Calculated properties

Calculations on the Li$_\text{Zn}$-Cu$_\text{Zn}$ complex in B4 zinc(II) oxide (charge 0, spin 1, about Cs symmetry, nucleus: Zn with 4 O at 1.95 to 2.04 Å, 3.23 Å from the atom with the most spin, mean of 2 alike) with HSE06 yield a quadrupole coupling eQVzz/h of ⁶⁷Zn of 12.1 MHz, a field-gradient asymmetry η of 0.31, a net spin on the atom (in its Voronoi cell) of 0.004 electrons, a net s spin on the atom (in its PAW sphere) of -0.002 electrons and a net d spin on the atom (in its PAW sphere) of 0.007 electrons.